Computed values

Within r²SCAN, AuVSc2N (P4/mmm) is found to have an optical reflectivity R at 450 nm of 45 %, an optical reflectivity R at 550 nm of 47 %, an optical reflectivity R at 633 nm of 50 % and an optical reflectivity R at 650 nm of 51 %.

ZnAuPd (Cm) was studied in r²SCAN, where its optical reflectivity R at 450 nm equals 52 %, its optical reflectivity R at 550 nm equals 58 %, its optical reflectivity R at 633 nm equals 62 % and its optical reflectivity R at 650 nm equals 62 %.

Within r²SCAN, Ni4Ca2Sb3As (P-4m2) is found to have an optical reflectivity R at 450 nm of 34 %, an optical reflectivity R at 550 nm of 40 %, an optical reflectivity R at 633 nm of 49 % and an optical reflectivity R at 650 nm of 52 %.

CuPd6Mg5 (Immm) was studied in r²SCAN, where its optical reflectivity R at 450 nm equals 55 %, its optical reflectivity R at 550 nm equals 60 %, its optical reflectivity R at 633 nm equals 67 % and its optical reflectivity R at 650 nm equals 67 %.

Within r²SCAN, AuPdCa (Imma) is found to have an optical reflectivity R at 450 nm of 57 %, an optical reflectivity R at 550 nm of 61 %, an optical reflectivity R at 633 nm of 67 % and an optical reflectivity R at 650 nm of 67 %.

Within r²SCAN, Zn4Rh3MgSr2 (P-4m2) is found to have an optical reflectivity R at 450 nm of 52 %, an optical reflectivity R at 550 nm of 58 %, an optical reflectivity R at 633 nm of 58 % and an optical reflectivity R at 650 nm of 59 %.

Within r²SCAN, Al4AgPt3Ca2 (P-4m2) is found to have an optical reflectivity R at 450 nm of 63 %, an optical reflectivity R at 550 nm of 67 %, an optical reflectivity R at 633 nm of 74 % and an optical reflectivity R at 650 nm of 74 %.

Nb3FeS6 (P6322) was studied in r²SCAN, where its optical reflectivity R at 450 nm equals 39 %, its optical reflectivity R at 550 nm equals 37 %, its optical reflectivity R at 633 nm equals 33 % and its optical reflectivity R at 650 nm equals 33 %.

Within r²SCAN, RhZn4Ga (C2/c) is found to have an optical reflectivity R at 450 nm of 53 %, an optical reflectivity R at 550 nm of 59 %, an optical reflectivity R at 633 nm of 60 % and an optical reflectivity R at 650 nm of 60 %.

TaTiS4 (C2/m) was studied in r2SCAN+rVV10, where its optical reflectivity R at 450 nm equals 26 %, its optical reflectivity R at 550 nm equals 40 %, its optical reflectivity R at 633 nm equals 39 % and its optical reflectivity R at 650 nm equals 39 %.

ZnPd2CaSr (Imm2) was studied in r²SCAN, where its optical reflectivity R at 450 nm equals 43 %, its optical reflectivity R at 550 nm equals 51 %, its optical reflectivity R at 633 nm equals 50 % and its optical reflectivity R at 650 nm equals 54 %.

Within r²SCAN, Ga4Cu3Sc2 (Cmce) is found to have an optical reflectivity R at 450 nm of 46 %, an optical reflectivity R at 550 nm of 53 %, an optical reflectivity R at 633 nm of 62 % and an optical reflectivity R at 650 nm of 63 %.

Within r²SCAN, Ir4WNb3 (Pmmm) is found to have an optical reflectivity R at 450 nm of 59 %, an optical reflectivity R at 550 nm of 56 %, an optical reflectivity R at 633 nm of 52 % and an optical reflectivity R at 650 nm of 51 %.

AlAu4Cu2Y (R-3m) was studied in r²SCAN, where its optical reflectivity R at 450 nm equals 53 %, its optical reflectivity R at 550 nm equals 60 %, its optical reflectivity R at 633 nm equals 76 % and its optical reflectivity R at 650 nm equals 77 %.

Within r²SCAN, Pd2IrTe2 (Ibam) is found to have an optical reflectivity R at 450 nm of 49 %, an optical reflectivity R at 550 nm of 54 %, an optical reflectivity R at 633 nm of 54 % and an optical reflectivity R at 650 nm of 55 %.

HfZrCuGe4 (Cmcm) was studied in r²SCAN, where its optical reflectivity R at 450 nm equals 51 %, its optical reflectivity R at 550 nm equals 56 %, its optical reflectivity R at 633 nm equals 57 % and its optical reflectivity R at 650 nm equals 57 %.

Within r²SCAN, Al2Au6Pd (C2/m) is found to have an optical reflectivity R at 450 nm of 53 %, an optical reflectivity R at 550 nm of 61 %, an optical reflectivity R at 633 nm of 69 % and an optical reflectivity R at 650 nm of 70 %.

Ti5Si3N (P63/mcm) was studied in r²SCAN, where its optical reflectivity R at 450 nm equals 50 %, its optical reflectivity R at 550 nm equals 50 %, its optical reflectivity R at 633 nm equals 52 % and its optical reflectivity R at 650 nm equals 52 %.

Within r²SCAN, AcAg2Ge2 (I4/mmm) is found to have an optical reflectivity R at 450 nm of 44 %, an optical reflectivity R at 550 nm of 43 %, an optical reflectivity R at 633 nm of 44 % and an optical reflectivity R at 650 nm of 44 %.

Within r²SCAN, BiSr2F2 (I4/mmm) is found to have an optical reflectivity R at 450 nm of 7 %, an optical reflectivity R at 550 nm of 62 %, an optical reflectivity R at 633 nm of 66 % and an optical reflectivity R at 650 nm of 67 %.

AlPt2ScLa (I-4m2) was studied in r²SCAN, where its optical reflectivity R at 450 nm equals 33 %, its optical reflectivity R at 550 nm equals 51 %, its optical reflectivity R at 633 nm equals 51 % and its optical reflectivity R at 650 nm equals 52 %.

Within r²SCAN, ZnRhTi4 (P4/mmm) is found to have an optical reflectivity R at 450 nm of 52 %, an optical reflectivity R at 550 nm of 60 %, an optical reflectivity R at 633 nm of 62 % and an optical reflectivity R at 650 nm of 61 %.

Au4Pt2La3 (C2/m) was studied in r²SCAN, where its optical reflectivity R at 450 nm equals 43 %, its optical reflectivity R at 550 nm equals 38 %, its optical reflectivity R at 633 nm equals 43 % and its optical reflectivity R at 650 nm equals 45 %.

FeB-type CuLa was studied in r²SCAN, where its optical reflectivity R at 450 nm equals 49 %, its optical reflectivity R at 550 nm equals 62 %, its optical reflectivity R at 633 nm equals 64 % and its optical reflectivity R at 650 nm equals 65 %.

Within r²SCAN, Hg3RbF9 (P6/mmm) is found to have an optical reflectivity R at 450 nm of 8 %, an optical reflectivity R at 550 nm of 22 %, an optical reflectivity R at 633 nm of 29 % and an optical reflectivity R at 650 nm of 30 %.

Ti6Fe5 (Immm) was studied in r²SCAN, where its optical reflectivity R at 450 nm equals 59 %, its optical reflectivity R at 550 nm equals 57 %, its optical reflectivity R at 633 nm equals 57 % and its optical reflectivity R at 650 nm equals 57 %.

Pd (R-3m) was studied in r²SCAN, where its optical reflectivity R at 450 nm equals 67 %, its optical reflectivity R at 550 nm equals 68 %, its optical reflectivity R at 633 nm equals 70 % and its optical reflectivity R at 650 nm equals 71 %.

Al3Ag4MgY2 (P-4m2) was studied in r²SCAN, where its optical reflectivity R at 450 nm equals 42 %, its optical reflectivity R at 550 nm equals 46 %, its optical reflectivity R at 633 nm equals 67 % and its optical reflectivity R at 650 nm equals 70 %.

Within r²SCAN, L12 HgTi3 is found to have an optical reflectivity R at 450 nm of 43 %, an optical reflectivity R at 550 nm of 50 %, an optical reflectivity R at 633 nm of 59 % and an optical reflectivity R at 650 nm of 59 %.

Within r²SCAN, C36 Laves phase Cr2Ti is found to have an optical reflectivity R at 450 nm of 60 %, an optical reflectivity R at 550 nm of 63 %, an optical reflectivity R at 633 nm of 65 % and an optical reflectivity R at 650 nm of 66 %.

Mn12Nd (I-4m2) was studied in r²SCAN, where its optical reflectivity R at 450 nm equals 47 %, its optical reflectivity R at 550 nm equals 46 %, its optical reflectivity R at 633 nm equals 50 % and its optical reflectivity R at 650 nm equals 50 %.

Sn5Ga2Ca4 (P2/m) was studied in r²SCAN, where its optical reflectivity R at 450 nm equals 66 %, its optical reflectivity R at 550 nm equals 68 %, its optical reflectivity R at 633 nm equals 71 % and its optical reflectivity R at 650 nm equals 71 %.